DFT results

We ran r²SCAN on r²SCAN+rVV10 geometries on a Ta atom (in C16H40N4Ta, which has no bond to the surface; bonded to 4 N) of reacted Ta(NtBu)(NEt2)3 (turned into C16H40N4Ta (with H from the slab, with no bond to the surface)) on OH/NH-terminated β-Si3N4(0001) with 6.0 OH nm⁻² and 6.0 NH nm⁻² (0.67 nm⁻² coverage) (remark: the surface is metastable, as it has a lower form; other products may be lower) and found that its Ta Bader charge (ground state) is 2.37 e, its Bader atomic charge q(Ta) in the core-hole final state, hole charge counted is 2.13 e and its adsorbate's uptake of Bader electrons in response to core ionisation (overstates the charge transfer) is 0.06.